[PBEsol (partly with r²SCAN force constants) + T-matrix] zinc blende Ge₀.₅Si₀.₅, substitutional In impurity at the Ge site, ordered model, q = -1 (remark: not checked against measurements; the real, disordered material conducts heat much less well): lowest resonant phonon-scattering frequency (sharp or broad, from the scattering phase shifts) = 2.1 THz
[HSE06 on r²SCAN geometries] single Co impurity in carbon-doped silicon oxide (SiCOH) with 25% CH₂ bridging, in the 0 charge state, mean over the most stable site of each cell (remark: not checked against measurements; the glass is a bond-switching model): solution energy (against a free Co atom) = -0.95 eV
[HSE] C (Fd-3m), Li on C's site, charge +1, spin 1, about C3v symmetry, nucleus: C with 4 C at 1.47 to 1.55 Å, 1.47 Å from the atom with the most spin, mean of 6 alike (remark: may be spin-contaminated): isotropic ¹³C hyperfine coupling a = -9.03 MHz, axial ¹³C hyperfine coupling b (A∥ = a + 2b) = 1.24 MHz, net spin on the atom (in its Voronoi cell) = 0.006 electrons, net s spin on the atom (in its PAW sphere) = -0.003 electrons, net p spin on the atom (in its PAW sphere) = -0.004 electrons
[LAK on r²SCAN geometries] amorphous phase of In-Ga-Zn-O with 2:1:3 cation stoichiometry, Ga atom (bonded to 4 O; 3.67 Å from the defect) at an O vacancy holding one H (charge +1; as H on metal; the missing O was bonded to 1 In, 1 Ga and 1 Zn; nearest metals Zn at 1.9 Å, In at 2.2 Å, In at 3.0 Å, Zn at 3.1 Å and Zn at 3.1 Å) (remark: such values missed their lab check; a learned potential made the glass; includes a lasting rearrangement of the glass; the sign means little, as η is near 1): quadrupole coupling C_Q of ⁷¹Ga = 22.2 MHz
[HSE06 on r²SCAN geometries] a-Ga-Zn-O (cation ratio Ga:Zn = 1:5), O atom (bonded to 2 Ga and 2 Zn; 2.59 Å from the defect) at an O vacancy holding one H (charge -1; as H on metal; the missing O was bonded to 1 Ga and 3 Zn; nearest metals Ga at 1.6 Å, Zn at 1.8 Å, Zn at 2.1 Å, Zn at 2.7 Å and Ga at 3.2 Å) (remark: such values missed their lab check; a learned potential made the glass; metals trap two of the electrons, and in HSE06 such forms are almost never as stable as charge +1; the sign means little, as η is near 1): quadrupole coupling C_Q of ¹⁷O = 2.51 MHz
[r²SCAN-D4//ωB97X-D3(BJ)] gas-phase protolysis NiH(tmeda)Cl + H2 → NiH2(tmeda) + HCl, tmeda: tetramethylethylenediamine (remark: the same calculation in ωB97M-V missed its lab check on transition metals' reaction enthalpies; a ground state's spin is unsure): reaction enthalpy at 298 K = 116.5 kJ/mol
[HSE06 on r²SCAN geometries] amorphous In-Zn oxide (In:Zn = 1:2), O atom (bonded to 2 In and 2 Zn; 4.00 Å from the defect) at interstitial H (charge -1; as a hydroxyl; nearest metals Zn at 2.5 Å, Zn at 2.6 Å, Zn at 2.7 Å, Zn at 2.8 Å and Zn at 2.9 Å) (remark: such values missed their lab check; a learned potential made the glass; it may ionize in a larger cell; metals trap two of the electrons, and in HSE06 such forms are almost never as stable as charge +1; includes a lasting rearrangement of the glass): quadrupole coupling C_Q of ¹⁷O = -3.13 MHz
[PBEsol on r²SCAN geometries] C1 Mo2 (Pbcn), vacancy-mediated Be diffusion, Mo-site substitution plus Mo vacancy, a < c < b cell convention (remark: not checked against measurements; activation energies built on it missed their lab check): migration barrier (along [001]) = 2.47 eV, upper bound on the migration barrier (within the (010) plane) = 2.87 eV, upper bound on the migration barrier (in all three dimensions) = 3.04 eV, top of the highest hop in which the guest moves (above the lowest guest-vacancy pair) = 1.16 eV